formula & symmetry & functional & remark & result \\
\hline
TaMo3S4Se4 & Pm & r²SCAN+D3(BJ) & - & density of states within about 0.4 eV of the Fermi energy 0.283 states/eV per atom \\
RbMnVCl₆ & P312 & r²SCAN+rVV10 & doubtful: it includes the strain energy of another functional's geometry & formation energy per atom -1.82 eV/atom \\